Simulation summary

Ta3SbO10 (space group Pm, no. 6) by MACE-MPA-0 (machine-learned potential) (remark: doubtful; without LO-TO splitting) → top zone-centre optical mode 901 cm^-1
GaAl2Sb2As (space group P3m1, no. 156), +3% (10-10) biaxial strain by DFT (PBE) (remark: without LO-TO splitting) → top zone-centre optical mode 319 cm^-1
InSbSe3 (space group R3m, no. 160) by MACE-MPA-0+D3(BJ) (machine-learned potential) (remark: without LO-TO splitting) → top zone-centre optical mode 216 cm^-1
ordered Mg0.5Zn0.5F2 (space group Cmmm, no. 65), under +4.5% shear between [010] and [001] by DFT (PBE) (remark: without LO-TO splitting) → top zone-centre optical mode 493 cm^-1
BiPb2TaO6 (space group Fm-3m, no. 225) by MACE-MPA-0 (machine-learned potential) (remark: without LO-TO splitting) → top zone-centre optical mode 801 cm^-1
ordered Ge0.75Si0.25 (space group P-4m2, no. 115) by DFT (PBEsol) (remark: without LO-TO splitting) → top zone-centre optical mode 395 cm^-1
NbSeTe, two-dimensional crystal by DFT (r2SCAN) (remark: without LO-TO splitting) → top zone-centre optical mode 279 cm^-1
ordered GeS0.5Se0.5 (space group P4/mmm, no. 123) by rev-vdW-DF2 (remark: without LO-TO splitting) → top zone-centre optical mode 124 cm^-1